| Compound | Symmetry | System | Method | Magnetization M [Bohr magnetons per atom] |
|---|---|---|---|---|
| SrMnZrN3 | - | (110) thin film, ~9 Å thick, indexed on the ordered crystal's axes, outermost Sr replaced by Ba | PBEsol | 0.17 |
| MnAg2Au6Cu2 | C2/m, #12 | - | HSE06 | 0.41 |